Crystal  Space group  Case  Functional  Ionisation energy [eV]
Pb2P2S6  P21/c  (011) surface  r2SCAN+rVV10  6.10
LaLiTe2 (0001)  R-3m  -  DFT (r2SCAN)  4.95